Computed values

β-Ga2O3 (C2/m), Ca on Ga's site next to a vacancy of O, charge +2, spin 1/2, on the Ga site with 4 O at a mean 1.84 Å and the O site with 3 Ga at a mean 1.91 Å, about C1 symmetry / HSE06 / net spin on all the Ca atoms: 0.00 electrons / net spin on all the Ga atoms: -0.02 electrons / net spin on all the O atoms: 1.02 electrons